Computed values

An N atom (in a molecule with no bond to the surface; bonded to 2 C and Hf; one of 3 alike) of intact adsorbed HfCp(NMe2)3 on pristine MgO (100) facet (coverage 0.71 per nm²) was studied in HSE06 ΔSCF on r2SCAN+rVV10 geometries (remark: its lab check passed, but had no case like this), where its E_B(N 1s) (adsorbate-free surface E_vac = 0, calibrated to one experimental line) equals 402.98 eV.
Within HSE06 on r2SCAN geometries, a Ga atom (bonded to 5 O at 1.85 to 2.03 Å) in amorphous oxide of In and Ga in the atomic ratio 2:1 (defect-free, quenched sample 6) (remark: such values missed their lab check; a learned potential made the glass) is found to have a C_Q (e²qQ/h) of ⁷¹Ga of 10.3 MHz.
N on Si's site near the interface of pseudomorphic Si0.75Ge0.25 on Si(001) (7.2 Å into the Si from interface 1, at a site bonded to 4 Si) was studied in HISS (remark: one site in one model; shallow levels aren't counted), where its lowest-energy charge state with the Fermi level at the Si0.75Ge0.25 valence band edge equals 1 e and its stable defect charge state at E_F = E_C of Si0.75Ge0.25 equals -1 e.
A Pd atom (in a molecule with no bond to the surface; bonded to 4 O) of intact adsorbed Pd(acac)2 on α-cristobalite SiO2(101) with 4.9 single silanols per nm² (coverage 0.61 per nm²) was studied in r2SCAN on r2SCAN+rVV10 geometries, where its Bader charge on Pd in the ground state equals 0.93 e, its Pd Bader charge (core-hole state, incl. hole charge) equals 1.10 e and its increase in the adsorbate's Bader electron population with the core hole (an overestimate of the charge transfer) equals 0.08.